Calculations on Cs2CdCl3F [I4mm] with SevenNet-l3i5 (machine-learned potential) yield a frequency of the highest optical mode at Γ in the computed cell of 307.7 cm⁻¹.
With PBE+D3, we obtain for intermetallic InSn3 [Fm-3m] a frequency of the highest optical mode at Γ in the computed cell of 81.57 cm⁻¹.
With Stillinger-Weber (force field), we obtain for ordered Cd0.75Zn0.25S [P-43m] a frequency of the highest optical mode at Γ in the computed cell of 417.0 cm⁻¹.
Calculations on M-YTaO4 with DFT (PBEsol) yield a frequency of the highest optical mode at Γ in the computed cell of 804.9 cm⁻¹.